Calculated properties

Compound & Space group & Functional & Mean distance from the Se site to its 4 nearest neighbours [Å] \\
\hline
InBiSe$_{2}$ & C2/c & r2SCAN & 2.782 \\
Cu$_{4}$ZrSnSe$_{6}$ & Cm & r2SCAN & 2.477 \\
Mg$_{2}$Cd$_{2}$ZnSe$_{5}$ & Cm & PBEsol & 2.573 \\